{"compound": "Co2GaAl", "system": "(110) film, about 8 Å thick, with Hf for the outermost Al", "method": "HSE06", "DOS near EF (about ±0.2 eV) [states/eV per atom]": 0.228}
{"compound": "tetragonal AgCuSb", "space_group": "I4/mmm", "system": "(0 0 1) face, 12.6 Å thick", "method": "r2SCAN", "DOS near EF (about ±0.2 eV) [states/eV per atom]": 0.375}
{"compound": "tetragonal Pd₂RhV₂", "space_group": "I4/mmm", "system": "(1 1 0) face, 7.6 Å thick", "method": "r2SCAN", "DOS near EF (about ±0.2 eV) [states/eV per atom]": 1.059}
{"compound": "Au3Ag2In2", "space_group": "C2/m", "system": "(100) surface, 9.2 Å film", "method": "r2SCAN", "DOS near EF (about ±0.2 eV) [states/eV per atom]": 0.308}
{"compound": "rubidium", "system": "slab model of the (001) surface, around 11 angstroms thick, outermost rubidium swapped out for cesium", "method": "r2SCAN", "remark": "doubtful", "DOS near EF (about ±0.2 eV) [states/eV per atom]": 1.151}
{"compound": "tetragonal CuGa₂Te₄", "space_group": "I-42m", "system": "(1 0 1) face, 15.5 Å thick", "method": "r2SCAN+D4+SOC", "DOS near EF (about ±0.2 eV) [states/eV per atom]": 0.536}
{"compound": "Pt4Ni3Ga", "space_group": "I4/mmm", "system": "(100) surface, 5.8 Å film", "method": "r2SCAN", "DOS near EF (about ±0.2 eV) [states/eV per atom]": 0.837, "spin polarization around the Fermi energy [%]": -54.55, "maximum site-projected spin moment [μB]": 1.099}
{"compound": "Pt3Pd7", "space_group": "C2/m", "system": "(100) surface, 13.7 Å film", "method": "MS-PBEl", "DOS near EF (about ±0.2 eV) [states/eV per atom]": 1.807}
{"compound": "monoclinic AuCrPd₃", "space_group": "C2/c", "system": "(0 0 1) face, 4.5 Å thick", "method": "HSE06", "remark": "not the ground state", "DOS near EF (about ±0.2 eV) [states/eV per atom]": 0.214, "spin polarization around the Fermi energy [%]": 6.02, "maximum site-projected spin moment [μB]": 3.646}
{"compound": "tetragonal AuCo₈", "space_group": "I4/mmm", "system": "(0 0 1) face, 7.1 Å thick", "method": "HISS", "remark": "doubtful: the cells may be in different spin or electronic states, so their differences needn't come from the stated change", "DOS near EF (about ±0.2 eV) [states/eV per atom]": 0.140, "spin polarization around the Fermi energy [%]": 53.65, "maximum site-projected spin moment [μB]": 2.239}
{"compound": "Ti4C2AsP", "space_group": "P-6m2", "system": "(11-20) surface, 4.7 Å film", "method": "r2SCAN", "remark": "doubtful", "DOS near EF (about ±0.2 eV) [states/eV per atom]": 0.422}
{"compound": "Ti3In2", "system": "(10-11) film, about 8 Å thick ({411} on the underlying cubic axes)", "method": "HSE06", "DOS near EF (about ±0.2 eV) [states/eV per atom]": 0.413, "spin polarization around the Fermi energy [%]": -13.72, "maximum site-projected spin moment [μB]": 1.283}